Computed values

(2×1)-reconstructed Ge(100) surface with each dimer atom capped by a single H, etch step (*Ge)2(*GeH)Ge(OH) + HF(g) → (*Ge)(*GeH)GeF(OH) + *GeH (HF breaking the Ge-Ge back bond), 1.28 nm² cell
functional: r2SCAN+rVV10
length of the newly formed Ge–F bond in the product: 1.76 angstrom
length of the newly formed Ge–H bond in the product: 1.54 angstrom

Fe(110) with one atom added on the surface, reaction Fe* + 2 HCl(g) + CO(g) → FeCl2(CO)(g) + H2(g) at the added Fe atom (originally bonded to 4 Fe), 1.44 nm² cell
functional: r2SCAN+rVV10
remark: not checked against measurements
overall reaction energy per atom removed: -0.95 eV

amorphous InGaZnO_x (In/Ga/Zn molar ratio 2/1/1), O atom (neighbours Zn at 1.92 Å (which has 4 O), In at 2.04 Å (5 O), In at 2.07 Å (6 O), Ga at 2.33 Å (5 O)), defect-free, quenched sample 6, 1 eV broadening, energy scale calibrated to ZnO's measured peak
functional: LAK with a full core hole on r2SCAN geometries
remark: not checked against measurements; a learned potential made the glass
σ_peak (O K-edge absorption, 1st of 4 peaks): 0.95 Mb
maximum cross-section σ_max of O K-edge absorption peak 2 of 4: 0.93 Mb
oxygen K-edge X-ray absorption cross section at peak 3 of 4: 0.64 Mb
oxygen K-edge X-ray absorption cross section at peak 4 of 4: 0.48 Mb

Ru replacing Al at the Σ11(113)[1-10] symmetric tilt GB of L1_2-Al3Sc, one solute atom per 1.11 nm²
functional: RPBE
remark: not checked against measurements
Rice-Wang change in cleavage work per impurity atom (negative when embrittling), impurity at its minimum-energy site on either cleaved surface: 0.06 eV

reaction 3 WOF4(g) + 3/2 (CH3)2NNH2(g) → W(s) + 2 WF6(g) + 3 CO(g) + 6 H2(g) + 3/2 N2(g)
functional: RPBE//rev-vdW-DF2
remark: this method missed its lab check, putting depositions too far uphill
reaction energy (electronic): 5.97 eV
free energy change of the reaction at 200 °C, 1 bar of each gas: -0.38 eV
free energy change of the reaction at 300 °C, 1 bar of each gas: -1.40 eV
free energy change of the reaction at 400 °C, 1 bar of each gas: -2.44 eV

amorphous Ga-Zn oxide (Ga:Zn = 1:5), O atom (bonded to 4 Zn; 3.69 Å from the defect) at an O vacancy (charge 0; the missing O was bonded to 1 Ga and 2 Zn; nearest metals Zn at 1.6 Å, Zn at 1.6 Å, Ga at 1.6 Å, Zn at 3.2 Å and Zn at 3.4 Å)
functional: r²SCAN
remark: such values missed their lab check; a learned potential made the glass
electric quadrupole coupling constant C_Q of the O-17 nucleus: 2.25 MHz
electric-field-gradient (EFG) asymmetry η: 0.73

hydroxylated m-HfO2(-111) with 2.3 terminal and 2.3 bridging OH groups per nm², band of the bend of OH bonded to two Hf (the 4th highest in wavenumber of 4 such; one mode per cell) at the reacting site after the step O-H* + Si(nPr)Cl3 → O-Si(nPr)Cl2* + HCl, 1.3 nm² cell
functional: PBEsol
remark: not checked against measurements; the product may have lower forms; rough, from few k-points
infrared intensity per cell, sum of the two in-plane polarizations: 240 km/mol

gas-phase protonolysis Al(CH3CH(CH3)O)(CH3)2 + CH3SH → Al(CH3CH(CH3)O)(CH3S)(CH3) + CH4
functional: transition-state theory with Eckart tunneling on PW6B95-D3(BJ)//ωB97X-D3(BJ)
remark: the same calculation in ωB97M-V missed its lab check on rates
log10 of the bimolecular rate constant in cm³/(molecule·s) at 100 °C (high-pressure limit): -18.5
log10 of the bimolecular rate constant in cm³/(molecule·s) at 200 °C (high-pressure limit): -17.9
log10 of the bimolecular rate constant in cm³/(molecule·s) at 300 °C (high-pressure limit): -17.5
log10 of the bimolecular rate constant in cm³/(molecule·s) at 400 °C (high-pressure limit): -17.1